Simulation summary

| Compound | Space group | System | Method | Remark | net spin within the atom's Voronoi cell [electrons] |
|---|---|---|---|---|---|
| monoclinic HfO2 | P2_1/c, monoclinic | Sn substitutional on Hf complexed with an Al substitutional on Hf (Sn_Hf–Al_Hf), charge 0, spin 1/2, about C1 symmetry, nucleus: Sn with 7 O at 2.03 to 2.37 Å, part of the defect, 2.28 Å from the atom with the most spin | PBEsol on HSE06 geometries | a lower, rearranged state exists | -0.005 |